DFT results

the reaction SiCH3* + H* → CH4* + Si* on Si-terminated C54-TiSi2(111)
functional: harmonic transition-state theory on rev-vdW-DF2
remark: this method missed its lab check on barriers; the surface itself rearranges
log10 of the backward rate constant in s⁻¹ (300 °C, per site at unit coverages): -5.6

Ru(acac)3 adsorbed on Ru(0001), with a quarter layer of O in hcp hollows (2×2), coverage 0.57 per nm², intact
functional: vdW-DF2
remark: partly dissociated, with a bond stretched by over 18%
shortest bond from adsorbate Ru to surface O: 2.05 Å

a-Al2O3 with an OH site density of 7.2 sites/nm², inhibitor layer of FC6H4NH2 (bound by FC6H4NH2 + OH* → C6H5NF* + H2O), 1.11 nm² surface unit cell
functional: r2SCAN+rVV10
remark: this method missed its lab check on layers' densities and losses; one patch of a glass that a learned potential made; the slab has a lower form
reaction energy per added molecule (from 0 to 0.9 per nm²): 0.04 eV
reaction energy per added molecule (from 0.9 to 1.8 per nm²): 0.04 eV
reaction energy per added molecule (from 1.8 to 2.7 per nm²): 0.21 eV

amorphous In-Ga-Zn-O (In:Ga:Zn = 4:2:3), In atom (bonded to 4 O and 1 H; to 5 O without the defect; 2.00 Å from the defect) at an O vacancy holding one H (charge +1; as H on metal; the missing O was bonded to 1 In, 1 Ga and 1 Zn; nearest metals Ga at 1.8 Å, In at 2.1 Å, Zn at 2.4 Å, In at 3.2 Å and Zn at 3.3 Å)
functional: r2SCAN
remark: not checked against measurements; a learned potential made the glass; without the cell's charged background, about 0.2 eV higher per unit of positive charge; with the core hole its sign may differ
initial-state In 1s binding-energy shift (relative to its element's mean in the defect-free film): 0.45 eV
initial-state In 1s binding-energy shift (relative to the same atom without the defect): 0.66 eV

SiO2 in non-crystalline form, reaction Si-O + HF → Si-F + H-O of one molecule with one Si-O bond, a single 1.65 Å bond, picked for its low product energy, between the attacked Si (bound to 4 O) and the leaving O (bound to 2 Si, bond angle 157°)
functional: rev-vdW-DF2 on r2SCAN+rVV10 geometries
remark: barely checked against measurements; a learned potential made the glass; probably about 0.2 eV too low, to judge by coupled cluster on molecules
transition-state energy (relative to the free gas and the empty glass): 0.71 eV
activation barrier (from the molecule's lowest state beside the bond): 0.91 eV

hydrolysis of the Si–O bond in SiH(OH)2–OSiH3 (hydrogen silsesquioxane cluster model) in water, model with 3 extra explicit waters, reacting associatively in pure water
functional: LC-ωPBE-D3(BJ)/SMD//B3LYP-D4
remark: this method missed its lab check
Gibbs energy of the reactant complex relative to the separated reactants (25 °C): 12.8 kJ/mol
Gibbs energy of the intermediate relative to the separated reactants (adduct, 25 °C): 81.3 kJ/mol
Gibbs energy of the product complex relative to the separated reactants (25 °C): 23.5 kJ/mol

aqueous cleavage of the Si-H bond of Si(SiH3)(CH3)(OH)-H (a cluster model of silicon with carbon) by water, model with 3 extra explicit waters, reacting associatively in pure water
functional: ωB97M-V/SMD//B3LYP-D4
remark: this method missed its lab check
Gibbs energy of the reactant complex relative to the separated reactants (25 °C): 14.1 kJ/mol
Gibbs energy of the intermediate relative to the separated reactants (adduct, 25 °C): 113.0 kJ/mol
Gibbs energy of the second transition state relative to the separated reactants (Si-H breaks and 2 H transfers, 25 °C): 120.1 kJ/mol
Gibbs energy of the product complex relative to the separated reactants (25 °C): -71.6 kJ/mol

P21/c Hf0.5Zr0.5O2 with 6.25% of the cations replaced by Sm, charge-balanced by O vacancies at 1.56% site concentration, no applied stress, one SQS realization with cell contents Hf15Zr15Sm2O63
functional: r2SCAN
remark: not checked against measurements
shortest edge of the pseudocubic cell: 5.178 Å
middle edge of the pseudocubic cell: 5.215 Å
longest edge of the pseudocubic cell: 5.350 Å

low-density amorphous structure of InGaZnO4 at 5.53 grams per cubic centimetre, O atom (bonded to 1 In and 2 Ga; 2.66 Å from the defect) at interstitial H (charge -1; as H on metal; nearest metals In at 1.7 Å, Ga at 2.9 Å, In at 2.9 Å, Ga at 3.4 Å and Ga at 3.5 Å)
functional: LAK on r2SCAN geometries
remark: such values missed their lab check; a learned potential made the glass; usually not the lowest form at this charge; includes a lasting rearrangement of the glass
quadrupole coupling C_Q of ¹⁷O: 3.60 MHz

gas-phase ion-pair dissociation e⁻ + AsBr3 → AsBr2⁺ + Br⁻ + e⁻
functional: r2SCAN-D4//ωB97X-D3(BJ)
remark: not checked against measurements
thermochemical threshold energy at 0 K: 7.66 eV

OH-terminated a-MoO3 (4.1 OH/nm²) as a model for molybdenum native oxide, reaction O-H* + Ru(C6H6)(chd) → O-Ru(C6H6)(chd·H)* (Ru(C6H6)(chd) = (benzene)(1,3-cyclohexadiene)ruthenium), 10 Pa gas pressure, 1.46 nm² cell
functional: transition-state theory on r2SCAN+rVV10
remark: this method missed its lab check on sticking probabilities; a lower path may exist; from a constrained structure, not a true saddle; its electronic state is in doubt; one patch of a glass that a learned potential made; with estimated vibrations
Arrhenius activation energy of the reaction from the adsorbed state (250 °C): 1.60 eV
log10 of the prefactor of the reaction from the adsorbed state in s⁻¹ (250 °C): 12.5
log10 of the rate constant of the reaction from the adsorbed state in s⁻¹ (250 °C): -2.9
log10 of the reverse rate constant in s⁻¹ (250 °C): -1.6
log10 of the forward rate per site in s⁻¹, ignoring the reverse reaction (250 °C): -2.9

Mn at the Σ11 [1-10] symmetric tilt grain boundary with (113) boundary plane in fcc Cu, Cu-site substitution, solute areal density 3.14 nm⁻²
functional: r2SCAN
shortest Mn-Cu distance: 2.55 Å
Bader charge of the Mn solute: 0.72 e
expansion normal to the boundary, relative to the clean one: 0.08 Å
magnetic moment of the Mn solute: 3.98 μB